Computed values

According to GGA-PBEsol, Cu3Al intermetallic (No. 139) has a density of states within about 0.2 eV of the Fermi level of 0.318 states/eV per atom, a mean Fermi velocity of 9.495 10⁵ m/s, a Drude plasma energy (mean over directions) of 8.379 eV, a Drude plasma energy (in the basal plane) of 8.551 eV, a Drude plasma energy (along c) of 8.023 eV and a resistivity times mean free path, ρλ (mean over directions) of 7.353 10⁻¹⁶ Ω m². At the WC level, the yttrium nickel mercury germanide YNiHgGe2 (No. 119) ((001) biaxial strain, ε_∥ = +2.25%, ε_⊥ = 0) shows a density of states within about 0.2 eV of the Fermi level of 0.287 states/eV per atom.